{"formula": "zirconium", "sg": "Fm3̄m", "xc": "GW (G0W0@PBE)", "computed energy gap [eV]": 0.0, "measured": "Zr (phase not stated): band gap = 0 eV (a metal, no gap)"}
{"formula": "CoSrF₆", "sg": "R3̄m", "xc": "PBEsol", "magnetization M [μB per atom]": 0.1}